[PBEsol] Cr3Si5B (Cmcm): magnetization M = 0.00 μB/atom
[r2SCAN+rVV10] RbTl3Cl2F2(0001) (R-3m): surface energy σ = 0.30 J/m^2
[r2SCAN] Lu3Ta12NbO36 (Pm): formation enthalpy = -3.18 eV per atom
[r2SCAN] KBe4P3 (P4/mmm): cell volume per atom = 15.7 Å^3/atom
[r2SCAN] Ba3ScTi2O9 (Cmcm): cell volume per atom = 14.0 Å^3/atom
[r2SCAN+rVV10] Ca4SmAsS4 (I4/m): formation enthalpy = -2.30 eV per atom
[r2SCAN] Ac2Al9 (I4/mmm): net transport spin polarization along the majority-spin direction = 0.00 %, minimum directional plasma frequency = 2.43 eV, maximum plasma frequency over all directions = 4.17 eV, ρλ product = 21.1 10⁻¹⁶ Ω m², resistivity × electron MFP, best axis = 16.8 10⁻¹⁶ Ω m², ρ_0λ along the worst transport axis = 43.3 10⁻¹⁶ Ω m²
[r2SCAN+rVV10] CsSn7Se14 (P-3): formation enthalpy = -0.50 eV per atom
[r2SCAN] WPd2 (I4/mmm): cell volume per atom = 15.1 Å^3/atom
[r2SCAN] Ni2AlP (P21/c): cell volume per atom = 12.2 Å^3/atom
[r2SCAN] CuNi15Th16N32 (I4/m): ρ = 10.33 g/cm³, formation energy ΔE_cp relative to the most competing phases = 38 meV per atom, energy of cohesion = 6.09 eV per atom, electronic density of states at the Fermi level N(E_F) = 0.21 per eV per atom
[r2SCAN] Mg3B4 (Immm): B_0 = 112 GPa
[r2SCAN] SrTaF7 (P21/m): B_0 = 59 GPa
[HSE06] TlReO4 (I41/a): calculated smallest direct gap = 4.69 eV, bandgap calculated with spin–orbit coupling (SOC) = 4.53 eV, ρ = 6.45 g/cm³, formation energy ΔE_cp relative to the most competing phases = -198 meV per atom [experiment: TlReO4 (phase not stated): density 6.89 g/cm³]
[G₀W₀@r2SCAN (with r2SCAN's spin-orbit coupling added)] In2AlSb3 (I-4m2): calculated smallest direct gap from G0W0 with spin-orbit coupling = 0.75 eV, calculated direct QP gap minus fundamental QP gap (G_0W_0, SOC included) = 0.00 eV
[r2SCAN] InGa4Sb5(010) (Imm2): surface energy σ = 0.52 J/m^2
[r2SCAN] MgHf2N2 (P-3m1): magnetization M = 0.00 μB/atom
[HSE06] Ag2BiCuAl4O12 (P-1): calculated bandgap = 1.85 eV
[r2SCAN] Ca5Sn2Te8 (Immm): magnetization M = 0.00 μB/atom
[r2SCAN] LuGa3(10-11) (P63/mmc): surface energy σ = 1.06 J/m^2
[r2SCAN+rVV10] K2Rh3Te6 (C2/m): magnetization M = 0.00 μB/atom
[optB86b-vdW] GeSb4Se7 (P-3m1): cell volume per atom = 26.3 Å^3/atom
[r2SCAN] Hf2Zr3Ge5 (I4/mmm): ρ = 8.16 g/cm³, formation energy ΔE_cp relative to the most competing phases = 26 meV per atom, energy of cohesion = 5.70 eV per atom, electronic density of states at the Fermi level N(E_F) = 0.21 per eV per atom
[r2SCAN] Zr3Si2S (Pmmn): formation enthalpy = -1.23 eV per atom